Compound, Symmetry, Case, Theory, Remark, Work function φ [eV]
monoclinic HfZrSe₂Te₂, Pm, "freestanding sheet, 2-layer", rev-vdW-DF2, doubtful, 5.04
orthorhombic Pt₂InAs (100) surface, Pmn2₁, d_slab = 7.4 Å, revPBE, -, 4.42
tetragonal TaWMo (100) surface, I4mm, d_slab = 4.8 Å, PBEsol, -, 3.89
Co3Si, P63/mmc, "(0001) surface, 5.9 Å film", r2SCAN+rVV10, -, 5.04